Calculated properties

Compound; Symmetry; Method; Energy separation to the next valence band of the same spin [eV]
Na2BiSnCl8; P2/m; r²SCAN+rVV10; 1.33